Computed values

Q: What does PBE+U give for V5Li2Na2O12 (P-3, #147)?
A: The ΔHf is -2.38 eV atom⁻¹.

Task: estimate the DFT-PBE result for Ta2NbTi2Si5 (R3m, #160).
Answer: ΔHf -0.25 eV atom⁻¹

Task: estimate the DFT (LDA) result for TiNbCo6 (P4/mmm) (remark: doubtful).
Answer: ΔHf -0.33 eV atom⁻¹

Q: What does PBE+D3(BJ) give for NbKCl6 (I-4m2, #119)?
A: The ΔHf is -1.57 eV atom⁻¹.

Q: What does AM05 give for PtHf4C4Sn (P3m1, #156) (remark: doubtful: it includes the strain energy of another functional's geometry)?
A: The ΔHf is -0.12 eV atom⁻¹.

Task: estimate the DFT-r2SCAN result for AlBiO3 (R3m, #160) (remark: doubtful: it includes the strain energy of another functional's geometry).
Answer: ΔHf -2.25 eV atom⁻¹

Q: What does PET-OMat-S (machine-learned potential) give for Zr10Al7 (P-31m)?
A: The ΔHf is -0.37 eV atom⁻¹.

Q: What does PBE+D3(BJ) give for InBi2SbSe6 (R3m, #160)?
A: The ΔHf is -0.39 eV atom⁻¹.

Task: estimate the DFT-PBEsol result for SnSi6C7 (R3m, #160).
Answer: ΔHf -0.04 eV atom⁻¹

Q: What does PBE+D3(BJ) give for GaInAsSb (Pmm2, #25)?
A: The ΔHf is -0.13 eV atom⁻¹.

Q: What does DFT-PBE give for TiHf2SiO8 (I-4m2, #119)?
A: The ΔHf is -3.26 eV atom⁻¹.

Task: estimate the PET-OMat-S (machine-learned potential) result for Ni3Cu3WTi (Pmm2, #25).
Answer: ΔHf 0.09 eV atom⁻¹